{"formula": "ScTi₂Ir₉", "sg": "P4/mmm, tetragonal", "case": "silver incorporated on the iridium sublattice (site 1 of 4), 5.56% Ag", "xc": "TM", "density of states within about 0.4 eV of the Fermi energy [states/eV per atom]": 0.809}
{"formula": "Mg₃Ag₂Ga₉", "sg": "C2/m, monoclinic", "xc": "DFT-PBEsol", "remark": "doubtful", "density of states within about 0.4 eV of the Fermi energy [states/eV per atom]": 0.283}
{"formula": "Cr3Si-type Ti₃Pt", "case": "magnesium incorporated on the platinum sublattice, 1 in 8", "xc": "DFT-r2SCAN", "density of states within about 0.4 eV of the Fermi energy [states/eV per atom]": 1.160}
{"formula": "Ti3VMn4", "sg": "P4/mmm", "xc": "DFT-HSE06", "remark": "doubtful: the average over energy may be far from the value at the Fermi level itself, and can even change the other way", "density of states within about 0.4 eV of the Fermi energy [states/eV per atom]": 0.806}
{"formula": "Hf₂TiSe₃Te₃", "sg": "P3m1, trigonal", "case": "phosphorus incorporated on the tellurium sublattice (site 3 of 3), 1 in 12", "xc": "rVV10", "density of states within about 0.4 eV of the Fermi energy [states/eV per atom]": 0.281}
{"formula": "ScPd₆PbGe", "sg": "P6̄, hexagonal", "xc": "DFT-PBEsol", "density of states within about 0.4 eV of the Fermi energy [states/eV per atom]": 0.344, "isotropic shear modulus μ (Hill approximation) [GPa]": 39.86, "isotropic Young's modulus in the Voigt–Reuss–Hill (VRH) scheme [GPa]": 109.6, "Γ-point frequency of the computational cell's topmost phonon branch [1/cm]": 251.8, "energy of mixing ΔE_mix (reference states: ScPd₆Ge₂ and ScPd₆Pb₂, both in space group P6̄2m) [meV per atom]": 13.79, "Poisson's ratio (Hill)": 0.374}
{"formula": "SrMg₂Sn₄", "sg": "P1̄, triclinic", "case": "neutral strontium-site vacancy, 28-atom cell", "xc": "AM05", "density of states within about 0.4 eV of the Fermi energy [states/eV per atom]": 0.382}
{"formula": "Zr₅TaZn₄", "sg": "P4/mmm, tetragonal", "case": "neutral zinc-site vacancy (next to 1 Ta, 5 Zn and 8 Zr), 40-atom cell", "xc": "DFT-r2SCAN", "density of states within about 0.4 eV of the Fermi energy [states/eV per atom]": 0.751}
{"formula": "Bi₂Pd", "sg": "Fm3̄m, cubic", "xc": "MS-B86bl", "density of states within about 0.4 eV of the Fermi energy [states/eV per atom]": 0.381}
{"formula": "Sn₄As₃S", "sg": "Cmmm, orthorhombic", "case": "neutral antisite tin on the arsenic sublattice (site 1 of 2), 32-atom cell", "xc": "SG4", "density of states within about 0.4 eV of the Fermi energy [states/eV per atom]": 0.431}
{"formula": "CrPt₄Ni₃", "sg": "C2/m, monoclinic", "case": "lithium incorporated on the nickel sublattice (next to 4 Ni and 8 Pt), 1 in 12", "xc": "optPBE-vdW", "density of states within about 0.4 eV of the Fermi energy [states/eV per atom]": 1.372, "spin polarization near E_F [%]": 8.64, "total spin magnetic moment of the cell [μB]": 14.36, "maximum local spin moment [μB]": 2.382}
{"formula": "Ti₆Rh₇Al₁₆", "sg": "Fm3̄m, cubic", "case": "nickel incorporated on the rhodium sublattice (site 1 of 2), 1 in 7", "xc": "DFT-r2SCAN", "density of states within about 0.4 eV of the Fermi energy [states/eV per atom]": 0.469}
{"formula": "Ca₂Pt₃AuGe₄", "sg": "P4̄m2, tetragonal", "xc": "HSEsol", "density of states within about 0.4 eV of the Fermi energy [states/eV per atom]": 0.332}
{"formula": "B2 FeSi", "xc": "DFT (LDA)", "remark": "doubtful", "density of states within about 0.4 eV of the Fermi energy [states/eV per atom]": 0.503}
{"formula": "TaIr₂Cu", "sg": "I4/mmm, tetragonal", "case": "neutral antisite tantalum on the copper sublattice, 32-atom cell", "xc": "r2SCAN+rVV10", "density of states within about 0.4 eV of the Fermi energy [states/eV per atom]": 0.429}
{"formula": "AgF3", "sg": "Im-3", "case": "neutral F vacancy, 32-atom cell", "xc": "DFT-PBEsol", "density of states within about 0.4 eV of the Fermi energy [states/eV per atom]": 0.317}
{"formula": "Hf₂ZrTaS₈", "sg": "P2/m, monoclinic", "case": "neutral sulfur-site vacancy (site 4 of 4), 24-atom cell", "xc": "r2SCAN+D3(BJ)", "density of states within about 0.4 eV of the Fermi energy [states/eV per atom]": 0.215}
{"formula": "TiNbCo₆", "sg": "Fm3̄m, cubic", "case": "vanadium incorporated on the titanium sublattice, 1 in 4", "xc": "r2SCAN+SOC", "density of states within about 0.4 eV of the Fermi energy [states/eV per atom]": 0.929}
{"formula": "TaW₇", "sg": "P4̄m2, tetragonal", "case": "neutral hydrogen in an interstitial position, 32-atom cell", "xc": "HSE12", "density of states within about 0.4 eV of the Fermi energy [states/eV per atom]": 0.323}
{"formula": "Ba₂Pt₆GeAs", "sg": "R3̄m, rhombohedral", "case": "phosphorus incorporated on the arsenic sublattice, 1 in 4", "xc": "rev-vdW-DF2", "density of states within about 0.4 eV of the Fermi energy [states/eV per atom]": 0.402}
{"formula": "YbRu₂P₂", "sg": "I4/mmm, tetragonal", "xc": "DFT-r2SCAN", "remark": "doubtful", "density of states within about 0.4 eV of the Fermi energy [states/eV per atom]": 1.693}
{"formula": "Ba₂CuGa₇", "sg": "P4mm, tetragonal", "case": "neutral gallium-site vacancy (site 3 of 5), 30-atom cell", "xc": "DFT-HSE06", "density of states within about 0.4 eV of the Fermi energy [states/eV per atom]": 0.329}
{"formula": "HfTiC₂", "sg": "P4/nmm, tetragonal", "case": "neutral native carbon interstitial, 32-atom cell", "xc": "WC", "density of states within about 0.4 eV of the Fermi energy [states/eV per atom]": 0.197}
{"formula": "LaRu2Si2N", "sg": "I4/mmm", "case": "Ge substituting for Si, 10% Ge", "xc": "DFT-r2SCAN", "density of states within about 0.4 eV of the Fermi energy [states/eV per atom]": 0.335}